r2SCAN+rVV10//rev-vdW-DF2 predicts that the reaction Ir(MeCp)(cod)* → Ir(cyclo[CCH2CH2CHCHCH2CH2CH])(MeCp)* + H* on Ir(111) precovered with 7.4 O per nm² (1.61 nm² cell, cod: 1,5-cyclooctadiene) (remark: the same calculation in rev-vdW-DF2 missed its lab check on clean surfaces' barriers; it binds differently on the clean surface; the clean surface's value is doubtful) has an energy of the transition state less that on the clean surface, both relative to the gas of 1.11 eV.
r2SCAN+rVV10 predicts that the etch step (*Ge)2(*GeBr)GeBr + F(g) → (*Ge)2GeBrF + *GeBr• (F• breaking the Ge-Ge dimer bond) on Ge(100)-(2×1), with one Br on each dimer atom (1.28 nm² cell) has a zero-point correction to the reaction energy (from the separated reactants to the product) of 0.05 eV.
r2SCAN+rVV10 predicts that a C atom (in C3CoO3; bonded to O and Co, and to Si and Ti of the surface) of reacted Co(CO)3(NO) (split into C3CoO3 (on Si and Ti), N (on Si and Ti) and O (on Si and Ti)) on clean (001) face of TiSi2 in the C54 structure (coverage 0.64 per nm²) (remark: the thin slab distorts; the surface is metastable, as it has a lower form; other products may be lower) has a bond length C-O of 1.23 Å, a bond length C-Co of 1.90 Å, a bond length C-Si (to the surface) of 1.97 Å, a bond length C-Ti (to the surface) of 2.26 Å and a height above the adsorbate-free surface's top heavy atom of 1.6 Å.
r2SCAN+rVV10//rev-vdW-DF2 predicts that the reaction Al(CH2CHCH2)(N(CH3)2)* → Al(N(CH3)2)* + CH2CHCH2* on Al-terminated Ni2Al3(10-11) (remark: the same calculation in rev-vdW-DF2 missed its lab check; the barrier may be too low, as DFT didn't follow the whole path) has an activation barrier from the adsorbed reactant of 1.17 eV.
RPBE gives a 6-atom Zn cluster on Cu(100) (unreacted with the surface) (remark: the same calculation in r2SCAN+rVV10 missed its lab check; a larger cell may hold a lower, longer shape) an energy of the heaped or upright form less the flat-lying form of 0.41 eV.
rev-vdW-DF2//r2SCAN+rVV10 predicts that the etch step *OH + *OH → *O + H2O(g) (H2O forming from OH and a neighbouring OH; once the site has reacted with 2 HBr) on IrO2(110) at zero adsorbate coverage (1.20 nm² cell) (remark: not checked against measurements; a better way to the gas may need less; a structure isn't fully relaxed; its electronic state is in doubt) has a desorption energy of the gaseous product of 1.87 eV.
DFT-HSE06 gives an O vacancy near the interface of HfO2 on In-terminated InP(001) (2.1 Å into the amorphous HfO2 from interface 1, the upper cation-terminated (001) face of InP against HfO2, at a site bonded to 3 Hf) (remark: one site in one model; one charge is only metastable; includes a wider rearrangement of the stack; the carrier is trapped on other atoms nearby; not converged with the cell's size; a lower structure may be missing; this method missed its lab check) a transition level above valence band of InP (+2/0) of 2.43 eV, a transition level below conduction band of InP (+2/0) of -1.11 eV, a transition level above valence band of amorphous HfO2 (+2/0) of 4.15 eV and a transition level below conduction band of amorphous HfO2 (+2/0) of 1.41 eV.
HISS predicts that the N-decorated V_O near the interface between the (100) face of orthorhombic HfO2 and amorphous SiO2 (0.7 Å into the orthorhombic HfO2 from interface 1) (remark: one site in one model; the defect moves or rebonds away from this site; includes a wider rearrangement of the stack; the same calculation in HSE06 missed its lab check) has a transition level above valence band of orthorhombic HfO2 (+3/+2) of 2.75 eV.
PBEsol on HSE06 geometries gives Ca(i) in elemental silicon (charge 0, spin 1, about C3v symmetry, nucleus: Si with 4 Si at 2.33 to 2.49 Å and 1 Ca at 2.82 Å, 2.82 Å from the atom with the most spin, mean of 3 alike) (remark: probably depends on the cell's size; rough, as it's sensitive to the k-mesh; the isotropic part lacks core polarization) an isotropic ²⁹Si hyperfine coupling a of 0.18 MHz and an axial ²⁹Si hyperfine coupling b (A∥ = a + 2b) of -1.81 MHz.
r2SCAN+rVV10 on rescaled r2SCAN geometries predicts that the bound O–vacancy pair, with the vacancy on the N site, in divanadium nitride in P-31m, #162 (the lowest of the inequivalent N sites, O next to 6 V, including the vacancy's formation, O taken from H2O with release of H2, removed N referred to the pure element) (remark: not checked against measurements) has a solution energy (without zero-point energy) of 1.68 eV and a solution energy (with zero-point energy from r2SCAN) of 1.47 eV.
PBEsol on HSE06 geometries gives the Ca(Hf)-S(O) associate in monoclinic hafnium dioxide (charge -1, spin 1/2, on the O site with 3 Hf at a mean 2.08 Å, about C1 symmetry, nucleus: Ca with 6 O at 2.19 to 2.40 Å and 1 S at 2.90 Å, part of the defect, 2.9 Å from the atom with the most spin) (remark: this charge is never the stable one; the isotropic part lacks core polarization) an isotropic ⁴³Ca hyperfine coupling a of -1.60 MHz and an axial ⁴³Ca hyperfine coupling b (A∥ = a + 2b) of -0.87 MHz.
r2SCAN+rVV10//rev-vdW-DF2 predicts that the reaction Co(CH2CHCH2)(CO)3(g) + 2 SiCl4(g) + 3 H2(g) → CoSi2(s) + 3/2 C2H2(g) + 3 CO(g) + 8 HCl(g) (remark: this method missed its lab check, putting depositions too far uphill) has an electronic reaction energy of 11.17 eV, a reaction free energy with each gas at 1 bar (200 °C) of 6.07 eV, a reaction free energy with each gas at 1 bar (300 °C) of 5.10 eV and a reaction free energy with each gas at 1 bar (400 °C) of 4.14 eV.
HSE06-D3(BJ)//r2SCAN+rVV10 gives a neutral P atom on N's site in Al-adatom (2 × 2) structure of the clean AlN(0001) surface (1.00 nm² cell) (remark: its k-points omit Γ, so the gap may be too wide) a calculated gap of the thin slab with its surface states (with P in the second atomic layer) of 1.52 eV, a highest occupied level of the slab (with P in the second atomic layer, relative to vacuum) of -4.33 eV and a lowest unoccupied level of the slab (with P in the second atomic layer, relative to vacuum) of -2.80 eV.
rev-vdW-DF2 predicts that the band of the Si-O stretch of OH bonded to Si (mixed with the bend of OH bonded to Si; motion of the slab's own bonds; 5 modes per cell) at the reacting site before the step O-H* + Hf(OEt)4 → O-Hf(OEt)3* + EtOH on Q³ α-cristobalite SiO2(101) surface (4.9 SiOH nm⁻²) (1.6 nm² cell) (remark: such values missed their lab check in r2SCAN+rVV10) has a harmonic wavenumber (intensity-weighted mean) of 894 cm-1.
r2SCAN ΔSCF predicts that an O atom (bonded to 1 Hf at 2.05 Å and 2 W at 2.07 to 2.14 Å; 0.1 Å from the defect's centre; 1.4 Å outside the electrode's outer plane that the polarization points away from) at an O vacancy (1.4 Å outside the electrode's outer plane that the polarization points away from) in a stack of o-phase Hf0.5Zr0.5O2 with W(001) top and bottom electrodes and 6.0 added O per nm² (remark: atoms' shifts narrowly missed their lab check; one small model of the interface; the stack has a lower, rebuilt form; atoms move off their sites; the defect has rebonded away from its first site; the shift's zero is unsure by a few tenths of an eV) has a core-level O 1s binding-energy shift (relative to the mean line 3 to 5.5 Å from the metal in the orthorhombic Hf0.5Zr0.5O2 without the defect) of -0.17 eV.
rev-vdW-DF2//r2SCAN+rVV10 predicts that NO adsorbed on bare wurtzite ZnO(10-10) (coverage 0.75 per nm², intact) (remark: not checked against measurements) has an adsorption energy (negative if bound) of -0.54 eV.